crystal & space group & case & theory & remark & EA [eV] & lab value \\
\hline
O$_{4}$VZr & C2/m, #12 & (010) surface plane, terminated by O4VZr over O4VZr, from the bulk band edges & HSE06 hybrid DFT & - & 3.50 & - \\
AsBaFZn & P4/nmm, #129 & (101) surface plane, terminated by As over ZnF, from the bulk band edges & HSE06 hybrid DFT & - & 3.41 & - \\
Ba$_{2}$F$_{2}$Mn$_{2}$OSe$_{2}$ & I4/mmm, #139 & (101) surface plane, terminated by half a plane of Se over F, from the bulk band edges & r2SCAN meta-GGA & - & 2.52 & - \\
Ba$_{2}$O$_{9}$V$_{3}$ & P2$_{1}$, #4 & (10-1) surface plane, terminated by O (out of BaO) over Ba (out of BaO) and O, from the bulk band edges & HSE06 hybrid DFT & - & 3.00 & - \\
TiO(SO$_{4}$)·H$_{2}$O & P2$_{1}$2$_{1}$2$_{1}$, #19 & (001) surface plane, terminated by O over OH, from the bulk band edges & HSE06 hybrid DFT & - & 4.38 & - \\
triclinic copper(II) tungstate & - & (101) surface plane, terminated by O over O, from the bulk band edges & r2SCAN meta-GGA & - & 6.81 & - \\
Ag$_{2}$CuTe$_{4}$V & P-42m, #111 & (100) surface plane, terminated by half a plane of Ag over 2 Te, from the bulk band edges & r2SCAN+rVV10 & - & 3.60 & - \\
AsO$_{4}$P & Pnma, #62 & (100) surface plane, terminated by O (out of PO) over P (out of PO) and 2 O, from the bulk band edges & r2SCAN+rVV10 & - & 4.23 & - \\
Ag$_{2}$CdGeS$_{4}$ & Pna2$_{1}$, #33 & (110) surface plane, terminated by CdGeS$_{2}$ over AgCdS, from the bulk band edges & HSE06 hybrid DFT & - & 4.63 & - \\
HgK$_{6}$Se$_{4}$ & P6$_{3}$mc, #186 & (10-10) surface plane, terminated by K over 2 K, from the bulk band edges & HSE06 hybrid DFT & - & 1.18 & - \\
Mn$_{3}$O$_{4}$Rb$_{2}$ & C2/c, #15 & (110) surface plane, terminated by Rb over O, from the bulk band edges & HSE06 hybrid DFT & - & 0.15 & - \\
monoclinic zinc diarsenide & - & (100) surface plane, terminated by ZnAs over 2 As, from the bulk band edges & r2SCAN meta-GGA & - & 3.95 & - \\
K$_{6}$OS$_{6}$Si$_{2}$ & P2$_{1}$/c, #14 & (010) surface plane, terminated by K over S and K, from the bulk band edges & HSE06 hybrid DFT & - & -0.18 & - \\
hexagonal lithium peroxide & P6$_{3}$/mmc, #194 & (0001) surface plane, terminated by half a plane of Li over O, from the bulk band edges & HSE06 hybrid DFT & - & -0.37 & - \\
Ca$_{4}$O$_{9}$Ru$_{2}$ & P2$_{1}$/c, #14 & (10-1) surface plane, terminated by 3 O over CaRu$_{2}$, from the bulk band edges & r2SCAN meta-GGA & - & 3.80 & - \\
AgInMg$_{2}$Se$_{4}$ & I-42m, #121 & (110) surface plane, terminated by AgInSe$_{2}$ over Mg$_{2}$Se$_{2}$, from the bulk band edges & r2SCAN+rVV10 & - & 4.48 & - \\
C$_{2}$H$_{4}$CuN$_{8}$O$_{2}$ & P-1, #2 & (10-1) surface plane, terminated by H over N, from the bulk band edges & HSE06 hybrid DFT & - & 3.89 & - \\
AcCl3 & P63/m & (12-30) surface, ending in Cl over Cl, Ac and 2 Cl, from the bulk band edges & HSE06 hybrid DFT & - & 2.35 & - \\
FeVO4 & Cmcm & (011) surface, ending in 3 O over O, from the bulk band edges & r2SCAN+U & - & 5.90 & - \\
Ag$_{2}$BInSe$_{4}$ & I-4, #82 & (110) surface plane, terminated by Se over AgIn, from the bulk band edges & r2SCAN meta-GGA & - & 4.58 & - \\
holmium oxysulfide & P-3m1, #164 & (10-10) surface plane, terminated by half a plane of S over HoO, from the bulk band edges & r2SCAN meta-GGA & 4f levels left out & 2.88 & - \\
AsS$_{3}$Sb & Pnma, #62 & (001) surface plane, terminated by S over AsS, from the bulk band edges & r2SCAN+rVV10 & - & 4.10 & - \\
Cu$_{2}$O$_{14}$Sr$_{9}$Zn$_{4}$ & C2/m, #12 & (20-1) surface plane, terminated by half a plane of Sr over SrZn, from the bulk band edges & r2SCAN meta-GGA & - & 0.76 & - \\
keatite silicon dioxide & - & (101) surface plane, terminated by SiO over O, from the bulk band edges & r2SCAN meta-GGA & - & 2.39 & SiO2 (amorphous): electron affinity 0.9 eV (300 K, approximate) \\